beta-ZrNiH (Cmcm, No. 63), structure optimized with r2SCAN, axes chosen so that b > c > a by LAK + Boltzmann transport with a constant mean free path (remark: not checked against measurements) -> transverse orbital magnetoresistance Δρ/ρ (averaged over three axes, with field times mean free path at 100 T nm) 1.3 %, transverse orbital magnetoresistance Δρ/ρ (averaged over three axes, with field times mean free path at 1000 T nm) 31 %, longitudinal orbital magnetoresistance Δρ/ρ (averaged over three axes, with field times mean free path at 100 T nm) 0.78 %, longitudinal orbital magnetoresistance Δρ/ρ (averaged over three axes, with field times mean free path at 1000 T nm) 15 %
hexagonal Y₅Pt₃ (P6₃/mcm, No. 193), r²SCAN geometry by PBEsol + Boltzmann transport with a constant mean free path (remark: not checked against measurements) -> transverse orbital magnetoresistance Δρ/ρ (averaged over three axes, with field times mean free path at 100 T nm) 2.5 %, transverse orbital magnetoresistance Δρ/ρ (averaged over three axes, with field times mean free path at 1000 T nm) 52 %, longitudinal orbital magnetoresistance Δρ/ρ (averaged over three axes, with field times mean free path at 100 T nm) 1.2 %, longitudinal orbital magnetoresistance Δρ/ρ (averaged over three axes, with field times mean free path at 1000 T nm) 22 %
Pt2In3 (P-3m1), r2SCAN structure by HSE06 + Boltzmann transport with a constant mean free path (remark: not checked against measurements) -> transverse orbital magnetoresistance Δρ/ρ (averaged over three axes, with field times mean free path at 100 T nm) 1.0 %, transverse orbital magnetoresistance Δρ/ρ (averaged over three axes, with field times mean free path at 1000 T nm) 29 %, longitudinal orbital magnetoresistance Δρ/ρ (averaged over three axes, with field times mean free path at 100 T nm) 0.47 %, longitudinal orbital magnetoresistance Δρ/ρ (averaged over three axes, with field times mean free path at 1000 T nm) 10 %
L1₂-ordered Pt₃Ag, r²SCAN geometry by HSE06 + Boltzmann transport with a constant mean free path (remark: not checked against measurements) -> transverse orbital magnetoresistance Δρ/ρ (averaged over three axes, with field times mean free path at 100 T nm) 2.5 %, transverse orbital magnetoresistance Δρ/ρ (averaged over three axes, with field times mean free path at 1000 T nm) 54 %, longitudinal orbital magnetoresistance Δρ/ρ (averaged over three axes, with field times mean free path at 100 T nm) 1.1 %, longitudinal orbital magnetoresistance Δρ/ρ (averaged over three axes, with field times mean free path at 1000 T nm) 19 %
orthorhombic TaRhTe₄ (Pmn2₁, No. 31), structure optimized with r2SCAN, axes chosen so that c > b > a by PBEsol + Boltzmann transport with a constant mean free path (remark: not checked against measurements; without dispersion, so weakly bound layers or chains may lie too far apart) -> transverse orbital magnetoresistance Δρ/ρ (averaged over three axes, with field times mean free path at 100 T nm) 3.5 %, transverse orbital magnetoresistance Δρ/ρ (averaged over three axes, with field times mean free path at 1000 T nm) 130 %, longitudinal orbital magnetoresistance Δρ/ρ (averaged over three axes, with field times mean free path at 100 T nm) 0.72 %, longitudinal orbital magnetoresistance Δρ/ρ (averaged over three axes, with field times mean free path at 1000 T nm) 7.2 %
Ba3Ir4Ge16 (I4/mmm), r2SCAN structure by PBEsol + Boltzmann transport with a constant mean free path (remark: not checked against measurements) -> transverse orbital magnetoresistance Δρ/ρ (averaged over three axes, with field times mean free path at 100 T nm) 7.5 %, transverse orbital magnetoresistance Δρ/ρ (averaged over three axes, with field times mean free path at 1000 T nm) 160 %, longitudinal orbital magnetoresistance Δρ/ρ (averaged over three axes, with field times mean free path at 100 T nm) 3.1 %, longitudinal orbital magnetoresistance Δρ/ρ (averaged over three axes, with field times mean free path at 1000 T nm) 33 %
hexagonal InTaS₂ (P6₃/mmc, No. 194), r²SCAN geometry by r²SCAN + Boltzmann transport with a constant mean free path (remark: not checked against measurements; without dispersion, so weakly bound layers or chains may lie too far apart) -> transverse orbital magnetoresistance Δρ/ρ (averaged over three axes, with field times mean free path at 100 T nm) 1.5 %, transverse orbital magnetoresistance Δρ/ρ (averaged over three axes, with field times mean free path at 1000 T nm) 31 %, longitudinal orbital magnetoresistance Δρ/ρ (averaged over three axes, with field times mean free path at 100 T nm) 0.41 %, longitudinal orbital magnetoresistance Δρ/ρ (averaged over three axes, with field times mean free path at 1000 T nm) 7.5 %
CeCo4B4-type LuRh₄B₄, r²SCAN geometry by r²SCAN + SOC + Boltzmann transport with a constant mean free path (remark: not checked against measurements) -> transverse orbital magnetoresistance Δρ/ρ (averaged over three axes, with field times mean free path at 100 T nm) 2.1 %, transverse orbital magnetoresistance Δρ/ρ (averaged over three axes, with field times mean free path at 1000 T nm) 46 %, longitudinal orbital magnetoresistance Δρ/ρ (averaged over three axes, with field times mean free path at 100 T nm) 0.77 %, longitudinal orbital magnetoresistance Δρ/ρ (averaged over three axes, with field times mean free path at 1000 T nm) 15 %
tetragonal Lu₂Cu₂In (P4/mbm, No. 127), r²SCAN geometry by r²SCAN + Boltzmann transport with a constant mean free path (remark: not checked against measurements) -> transverse orbital magnetoresistance Δρ/ρ (averaged over three axes, with field times mean free path at 100 T nm) 3.2 %, transverse orbital magnetoresistance Δρ/ρ (averaged over three axes, with field times mean free path at 1000 T nm) 47 %, longitudinal orbital magnetoresistance Δρ/ρ (averaged over three axes, with field times mean free path at 100 T nm) 1.2 %, longitudinal orbital magnetoresistance Δρ/ρ (averaged over three axes, with field times mean free path at 1000 T nm) 17 %
orthorhombic LaPtAl (Pnma, No. 62), r²SCAN meta-GGA geometry, axes labelled c, a, b from longest to shortest by r²SCAN + Boltzmann transport with a constant mean free path (remark: not checked against measurements) -> transverse orbital magnetoresistance Δρ/ρ (averaged over three axes, with field times mean free path at 100 T nm) 3.6 %, transverse orbital magnetoresistance Δρ/ρ (averaged over three axes, with field times mean free path at 1000 T nm) 89 %, longitudinal orbital magnetoresistance Δρ/ρ (averaged over three axes, with field times mean free path at 100 T nm) 1.8 %, longitudinal orbital magnetoresistance Δρ/ρ (averaged over three axes, with field times mean free path at 1000 T nm) 31 %
tetragonal SrAg₂Si₂ (I4/mmm, No. 139), r²SCAN geometry by LAK + Boltzmann transport with a constant mean free path (remark: not checked against measurements) -> transverse orbital magnetoresistance Δρ/ρ (averaged over three axes, with field times mean free path at 100 T nm) 0.41 %, transverse orbital magnetoresistance Δρ/ρ (averaged over three axes, with field times mean free path at 1000 T nm) 19 %, longitudinal orbital magnetoresistance Δρ/ρ (averaged over three axes, with field times mean free path at 100 T nm) 0.24 %, longitudinal orbital magnetoresistance Δρ/ρ (averaged over three axes, with field times mean free path at 1000 T nm) 12 %
orthorhombic HfSb (Cmcm, No. 63), structure optimized with r2SCAN, axes chosen so that c > b > a by HSE06 + Boltzmann transport with a constant mean free path (remark: not checked against measurements) -> transverse orbital magnetoresistance Δρ/ρ (averaged over three axes, with field times mean free path at 100 T nm) 1.0 %, transverse orbital magnetoresistance Δρ/ρ (averaged over three axes, with field times mean free path at 1000 T nm) 32 %, longitudinal orbital magnetoresistance Δρ/ρ (averaged over three axes, with field times mean free path at 100 T nm) 0.32 %, longitudinal orbital magnetoresistance Δρ/ρ (averaged over three axes, with field times mean free path at 1000 T nm) 8.1 %